DFT results

(101)-oriented alpha-cristobalite SiO2 with a silanol number of 4.9 OH/nm2 (all single silanols), reaction O-SiH2(NEt2)* + NH2 → O-SiH2(NEtCHMe)* + NH3 (hydrogen abstraction by a radical; following O-H* + SiH2(NEt2)2 → O-SiH2(NEt2)* + HNEt2; the grafted Si is bonded to one O of the surface), 1.63 nm² supercell
functional: HSE06-D3(BJ)//r2SCAN+rVV10 with a ωB97M-V cluster correction
remark: not checked against measurements; no other adsorption site was searched
pre-reaction adsorption energy (negative = energetically favorable): -0.08 eV

Si(111) surface with each topmost Si atom bonded to one H atom, etch step (*Si)3Si(NH2) + HF(g) → (*Si)2SiF(NH2) + *SiH (HF breaking the Si-Si back bond), 1.15 nm² surface cell
functional: HSE06-D3(BJ)//r2SCAN+rVV10 with a ωB97M-V cluster correction
remark: not checked against measurements
energy of adsorption before reaction (negative = favourable): -0.47 eV
ΔE_rxn from isolated reactants to product: -0.44 eV

H-terminated Si0.5Ge0.5(100)-(2×1) surface with one H per dimer atom, etch step (*Ge)(*GeH)(*Si)SiH + H2O(g) → (*Ge)(*Si)SiH(OH) + *GeH2 (H2O breaking the Si-Ge dimer bond), 1.22 nm² cell, Si site starting with bonds of 1.49 Å to H, 2.36 Å to another Si, and 2.40 and 2.45 Å to Ge
functional: r2SCAN+rVV10
remark: not checked against measurements; one random arrangement of the alloy
adsorption energy of the reactant in the initial state, negative when bound: -0.19 eV
reaction energy referenced to the separated reactants: -0.73 eV
reaction energy ΔE = E(product) − E(separated reactants), most favorable site found: -0.79 eV